[r2SCAN] PdNiGe2, slab model of the (100) surface, film thickness ~9 Å, plane indexed on the ordered lattice, Ir replacing the outermost Ni atoms: work function = 4.81 eV
[LDA] FePtNi [P3m1], (11-20) surface, 5.3 Å film: work function = 4.70 eV
[r²SCAN+D3(BJ)-ATM] ordered Na0.5Li0.5Ga4 (010) [C2/m], 4.2 Å thick film: work function = 3.83 eV
[PBE] fcc zinc (001), 3.8 Å thick film: work function = 4.11 eV [experiment: Zn (P63/mmc): work function 4.31 eV (293 K, photoelectric threshold)]